Computed values

(110) La₂Ni₂Au surface in Cmmm, orthorhombic, 11.3 Å thick layer by HSEsol => theoretical band gap E_g 0.0 eV